Within r²SCAN on HSE06 geometries, La$_\text{Zr}$-Nb$_\text{Zr}$ in baddeleyite (zirconium(IV) oxide) (charge +1, spin 1/2, about C1 symmetry, nucleus: Zr with 7 O at 2.03 to 2.51 Å, 2.51 Å from the atom with the most spin) (remark: a lower, rearranged state exists; the isotropic part lacks core polarization; in a test radical the isotropic part was over 25% off the all-electron value) is found to have an anisotropic component (A∥ − A$_{iso}$)/2 of the ⁹¹Zr hyperfine tensor of 0.70 MHz.